When the (100) surface of LaPdGa₂Si (space group Imm2) (4.2 Å film) is calculated with r²SCAN+SOC, the density of states within about 0.2 eV of the Fermi level is 0.508 states/eV per atom.
When the (100) surface of PdIn₂ (space group I4/mcm) (6.5 Å film) is calculated with BLYP (remark: doubtful), the density of states within about 0.2 eV of the Fermi level is 0.465 states/eV per atom.
When the (101) surface of LaRhSb₂ (space group P4/nmm) (12.0 Å film) is calculated with r²SCAN, the density of states within about 0.2 eV of the Fermi level is 0.549 states/eV per atom.
When the (110) surface of Rh2ZnGe (space group P4/mmm) (4.2 Å film) is calculated with BEEF-vdW, the density of states within about 0.2 eV of the Fermi level is 0.669 states/eV per atom.
We ran HSE06 on the (010) surface of Ni2Cu (space group C2/c) (8.6 Å film) (remark: doubtful: the cells may be in different spin or electronic states, so their differences needn't come from the stated change) and found that its density of states within about 0.2 eV of the Fermi level is 0.226 states/eV per atom, its spin polarisation near the Fermi level is -8.25 % and its largest spin moment on one atom is 0.990 μB.
We ran v2-sregTM on CaAu₂In (space group P6₃/mmc) and found that its density of states within about 0.2 eV of the Fermi level is 0.391 states/eV per atom.
We ran optB88-vdW on TaNbN (space group P2₁/m) and found that its density of states within about 0.2 eV of the Fermi level is 0.428 states/eV per atom.
We ran r²SCAN on the (010) surface of ZnAl3 (space group C2/m) (7.0 Å film) and found that its density of states within about 0.2 eV of the Fermi level is 0.398 states/eV per atom.
We ran r²SCAN on the (112̄0) surface of SrMg₂Pt (space group R3m) (13.8 Å film) (remark: doubtful) and found that its density of states within about 0.2 eV of the Fermi level is 0.533 states/eV per atom.
When the (010) surface of ScTa2Ru (space group Immm) (6.7 Å film) is calculated with r²SCAN, the density of states within about 0.2 eV of the Fermi level is 1.001 states/eV per atom.
When the (001) surface of Ti₂Sn (space group I4/mmm) (18.0 Å film) is calculated with PBEsol, the density of states within about 0.2 eV of the Fermi level is 1.644 states/eV per atom.
When the (110) surface of Sc2PtSn (space group P4/mmm) (4.6 Å film) is calculated with optPBE-vdW, the density of states within about 0.2 eV of the Fermi level is 0.909 states/eV per atom.
We ran HSE03 on the (100) surface of CoNi₃Cu₂ (space group Pmn2₁) (7.4 Å film) and found that its density of states within about 0.2 eV of the Fermi level is 0.270 states/eV per atom, its spin polarisation near the Fermi level is -12.41 % and its largest spin moment on one atom is 2.063 μB.
We ran rVV10 on a sheet of TaW2S3Se3 (space group Cm) (1 layer) and found that its density of states within about 0.2 eV of the Fermi level is 0.379 states/eV per atom.
We ran HSEsol+SOC on Au₂Sn₃ (space group R3̄c) and found that its density of states within about 0.2 eV of the Fermi level is 0.354 states/eV per atom.
We ran HSE06 on the (11-20) surface of BaIrGa2 (space group R-3m) (6.4 Å film) and found that its density of states within about 0.2 eV of the Fermi level is 0.608 states/eV per atom.
When a (110) film of PtZnIn (about 11 Å thick, with Al for the outermost In) is calculated with HSE06, the density of states within about 0.2 eV of the Fermi level is 0.386 states/eV per atom.
We ran PBEsol on Ca₂Pd₆Sb (space group C2/m) and found that its density of states within about 0.2 eV of the Fermi level is 0.467 states/eV per atom.
When the (110) surface of MgSc₃Pd₂ (space group P4/mmm) (7.1 Å film) is calculated with r²SCAN+D3(BJ)-ATM (remark: doubtful), the density of states within about 0.2 eV of the Fermi level is 0.888 states/eV per atom.
We ran LDA on Ca₃Al₂Si₂ (space group Immm) and found that its density of states within about 0.2 eV of the Fermi level is 0.287 states/eV per atom.
We ran HISS on Zr₂PdSi₂ (space group Immm) and found that its density of states within about 0.2 eV of the Fermi level is 0.415 states/eV per atom.
When a slab cut parallel to the (100) plane of Mn₃Ga₂Al₂ (about 8 Å thick (on the ordered crystal's own axes)) is calculated with HSE06, the density of states within about 0.2 eV of the Fermi level is 0.381 states/eV per atom, the spin polarisation near the Fermi level is -24.78 % and the largest spin moment on one atom is 3.865 μB.
We ran HSE06 on the (101̄1) surface of Mn₃Ge (space group P6₃/mmc) (15.0 Å film) and found that its density of states within about 0.2 eV of the Fermi level is 0.373 states/eV per atom, its spin polarisation near the Fermi level is -16.39 % and its largest spin moment on one atom is 3.850 μB.
We ran WC on the (100) surface of NiCu2Al (space group I-4m2) (3.6 Å film) and found that its density of states within about 0.2 eV of the Fermi level is 0.543 states/eV per atom.